Simulation summary

With DFT (PBEsol), we obtain for the (001) surface of monoclinic Sn2Zn2Ni3 (C2/m) (4.7-Å-thick slab) a density of electronic states g(E) within roughly 0.2 eV on either side of the Fermi level of 0.773 states/eV per atom.

Calculations on the (010) surface of monoclinic MoW2Ta2 (Cm) (9.0-Å-thick slab) with LDA+SOC yield a density of electronic states g(E) within roughly 0.2 eV on either side of the Fermi level of 0.757 states/eV per atom.

With DFT (PBEsol), we obtain for the (100) surface of C54 TiGe2 (Fddd) (8.7-Å-thick slab) a density of electronic states g(E) within roughly 0.2 eV on either side of the Fermi level of 0.647 states/eV per atom.

With revPBE, we obtain for the (111) surface of cubic Fe (Fm-3m) (5.9-Å-thick slab) a density of electronic states g(E) within roughly 0.2 eV on either side of the Fermi level of 1.671 states/eV per atom, a spin polarization around the Fermi energy of 42.69 % and a maximum atom-resolved spin moment of 1.415 Bohr magnetons.

Calculations on the (11-20) surface of trigonal CSi3 (P3m1) (10.1-Å-thick slab) with DFT (PBEsol) yield a density of electronic states g(E) within roughly 0.2 eV on either side of the Fermi level of 0.170 states/eV per atom.

With DFT (PBE), we obtain for the (11-20) surface of trigonal NbTaC (P3m1) (7.8-Å-thick slab) a density of electronic states g(E) within roughly 0.2 eV on either side of the Fermi level of 0.625 states/eV per atom.

With revPBE, we obtain for the (110) surface of cubic ZnLi (Pm-3m) (10.7-Å-thick slab) a density of electronic states g(E) within roughly 0.2 eV on either side of the Fermi level of 0.374 states/eV per atom.

With DFT (PBEsol), we obtain for the (11-20) surface of hexagonal ZrHf (P-6m2) (6.3-Å-thick slab) (remark: doubtful) a density of electronic states g(E) within roughly 0.2 eV on either side of the Fermi level of 1.107 states/eV per atom.